1. Pt4ScCe (F-43m, no. 216): DFT-r2SCAN volume 18 Å³ per atom
2. BeMgH4 (I-4, no. 82): DFT-r2SCAN density 0.94 g/cm³, cohesive energy 2.62 eV/atom
3. TaHfN3 (R-3, no. 148): DFT-r2SCAN net moment 0.0 μB per atom
4. PdK2F4 (P4/mmm, no. 123): G0W0@HSE06 least direct gap by G0W0 from HSE06 6.16 eV, excess of the least direct gap over the band gap by G0W0 from HSE06 0.12 eV